Calculated properties

r2SCAN+rVV10 gives a Hf atom (bonded to 4 Cl, and to 2 O of the surface) of intact adsorbed HfCl4 on hydroxylated (-111) surface of monoclinic HfO2 (2.3 terminal OH/nm², 2.3 bridging OH/nm², 2.3 H2O/nm²) (adsorbate coverage of 0.76 per nm²) (remark: a bond of the surface opens) a length of the shortest hafnium–chlorine bond of 2.37 Å, a maximum Hf–Cl bond length of 2.52 Å, a closest Hf–O contact distance to the surface of 2.11 Å, a d_max(Hf–O) to the surface of 2.16 Å and a z coordinate relative to the highest non-hydrogen atom of the slab without adsorbate of 0.9 Å.